Within r2SCAN+rVV10 with HSE06 band edges, a Fm-3m CsF(100)/Pnma P2O5(100) junction is found to have a valence offset (film less substrate) of 4.05 eV and a conduction offset (film less substrate) of 3.79 eV. Within r²SCAN, largely disordered MgSr in contact with amorphous ZrO2, interfacial oxygen 7 nm⁻² (remark: a learned potential made the glass) is found to have a work function of the parted electrode of 3.536 eV. Within r2SCAN with HSE06 band edges, an ErSi/Si(111) Schottky junction, with Ti segregated at the interface (remark: this method failed its lab check; 4f levels left out) is found to have an electron barrier of 0.41 eV and a hole barrier of 0.71 eV. PtTe2 on PtSeS was studied in r2SCAN+rVV10 with HSE06 band edges (remark: unreliable, as it has next to no gap), where its electron barrier from the lower sheet into the upper equals 0.416 eV.